Crystal  Space group  System  Method  Remark  Surface energy σ [J/m^2]
KMnSbI6(11-20) surface  P312, trigonal  7.6 Å film  r2SCAN  -  0.1
HfAu5(010) surface  C2/m, monoclinic  7.9 Å film  LDA  doubtful: it includes the strain energy of another functional's geometry  2.1
TiPt3(100) surface  I4/mmm, tetragonal  9.7 Å film  LDA  doubtful: it includes the strain energy of another functional's geometry  2.7
ThCuPO(100) surface  P4/nmm, tetragonal  3.9 Å film  HSEsol  doubtful: it includes the strain energy of another functional's geometry  1.4
CrAl8  I4/mmm  (001) surface, 5.9 Å film  r2SCAN+rVV10  -  1.4
MgScNi(10-10) surface  P-62m, hexagonal  18.2 Å film  r2SCAN+rVV10  -  1.4
IrPTe(010) surface  Pmn2_1, orthorhombic  14.7 Å film  r2SCAN  -  1.3
Ba2Ca3Ag2(110) surface  C2/m, monoclinic  8.4 Å film  WC  doubtful: it includes the strain energy of another functional's geometry  0.5
Si7C(100) surface  I-42m, tetragonal  12.9 Å film  LDA  doubtful: it includes the strain energy of another functional's geometry  1.8
Sc6AlN7(100) surface  C2/m, monoclinic  9.8 Å film  HSE06  -  1.9
In3Ga2AsSb4(010) surface  Cm, monoclinic  4.4 Å film  r2SCAN  -  0.4
KRhTe2(11-20) surface  R3m, rhombohedral  10.2 Å film  SevenNet-l3i5 (machine-learned potential)  -  0.4
La2C2O  C2/c  (010) surface, 4.3 Å film  r2SCAN  -  0.9
TaFeB4(11-20) surface  P6/mmm, hexagonal  7.7 Å film  r2SCAN  doubtful: the cells may be in different spin or electronic states, so their differences needn't come from the stated change  2.4
MnSbTe(001) surface  P2_1/c, monoclinic  8.9 Å film  PBEsol  doubtful  0.7
Zn3Al(110) surface  P4/mmm, tetragonal  11.8 Å film  mBEEF  doubtful: it includes the strain energy of another functional's geometry  1.0